Computed values

[DFT (PBE)] BaPbTi2O6 (P4mm, tetragonal): theoretical density = 6.241 g cm⁻³, ⟨d_NN⟩ = 2.024 Å, unit-cell edge length a = 5.498 Å, mean distance between the barium site and the 4 closest atoms = 2.769 Å